r2SCAN meta-GGA predicts that trigonal CaEuZn2Ge2 (space group P-3m1) has a heat of formation of -0.6 eV per atom.
r2SCAN meta-GGA predicts that Nb2VMn3 (space group P63/mmc) has a heat of formation of -0.1 eV per atom.
r2SCAN+rVV10 gives monoclinic Sr6AuP2N (space group P2_1/c) a heat of formation of -0.9 eV per atom.
r2SCAN+rVV10 gives monoclinic Sr2EuI6 (space group C2/m) a heat of formation of -1.9 eV per atom.